- interstitial H in non-crystalline In-Zn oxide of metal ratio In:Zn = 1:5, electron chemical potential at the CBM, ½H2 as the reservoir: HSE06 (relaxed in HSE06) (remark: a learned potential made the glass; not checked against measurements; some of its traps are shallow in r2SCAN, and may ionise in a larger cell) site-to-site variation (standard deviation) of ΔHf for the defect with charge -1 0.40 eV
- β-Si3N4(0001) with 6.0 NH2 and 6.0 NH per nm², Cl atom (in C3H7Cl2Si; bonded to Si; one of 2 alike) of the adsorbed product of the step N-H* + Si(nPr)Cl3 → N-Si(nPr)Cl2* + HCl, coverage 0.67 per nm²: PBEsol ΔSCF on r²SCAN+rVV10 geometries (remark: not checked against measurements; the product may have lower forms) core-level Cl 2p3/2 binding-energy shift (relative to Cl bonded to Si in gaseous Si(nPr)Cl3) -2.19 eV